When Mo substituting for Al at the (211) twin boundary in θ-CuAl$_2$ (1 solute atom per 0.74 nm²) is calculated with r²SCAN (remark: not checked against measurements), the segregation energy from a substitutional site in bulk CuAl2 (negative if bound) (most stable site) is -0.88 eV.